formula; symmetry; method; result
Mn9Zn2O13; #2; r2SCAN+U; total magnetic moment per atom 0.00 μB/atom
LaPbRbCl6; #163; r2SCAN shifted to the HSE06 gap with spin–orbit coupling; "n⊥c (λ = 589 nm) 1.77; index of refraction along c at a wavelength of 589 nm 1.71"
RuCoBaO5; #2; r2SCAN+U shifted to the HSE06 gap; "n(589 nm) at 23° from c 2.87; n (λ = 589 nm, E at 32° to a) 3.15; index of refraction at 589 nm for light polarized almost perpendicular to the ac-plane 3.34"
ZnAgLaSr; #99; r2SCAN; "imaginary part of the interband dielectric function at 0.5 eV 86; imaginary part of the interband dielectric function at 0.75 eV 49; imaginary part of the interband dielectric function at 1 eV 35; imaginary part of the interband dielectric function at 1.25 eV 26; imaginary part of the interband dielectric function at 1.5 eV 19; imaginary part of the interband dielectric function at 2 eV 11"